Simulation summary

a (100)-oriented Ga2Al3P2As3 surface [Imm2] (4.0 Å thick film) was studied in DFT-PBEsol (remark: doubtful: it includes the strain energy of another functional's geometry), where its specific surface energy equals 0.68 J/m^2.